stage-1 LiC6, magnesium at the lithium position, biaxial ε∥ = -3% on (0001), doping level 1/6 by PBEsol (remark: doubtful: the k-mesh, or the interpolation on it, may be too coarse) => lattice parameter c 3.714 Å, ⟨dNN⟩ (dopant site, 12-fold coordination) 2.328 Å, relative change in volume per atom -0.331 %
Zn6S5Se (space group P3m1), chlorine at the sulfur position (site 3 of 5), 1 out of 20 by PBEsol (remark: doubtful) => lattice parameter c 18.86 Å, relative change in volume per atom 1.797 %
Sr2In2GaPb (space group P3m1) by PBE (remark: doubtful) => lattice parameter c 9.402 Å
Ti3C2F (space group P-4m2), phosphorus at the carbon position, 1 out of 8 by PBEsol => lattice parameter c 7.945 Å, ⟨dNN⟩ (dopant site, 6-fold coordination) 2.376 Å, relative change in volume per atom 2.941 %